Calculated properties

r2SCAN run on vanadium indium carbide V2In7C in R-3m finished: volume = 21 Å³ per atom
r2SCAN run on lanthanum iron ruthenium germanide LaFeRuGe2 in I-4m2 finished: magnetization M = 0.0 μB/atom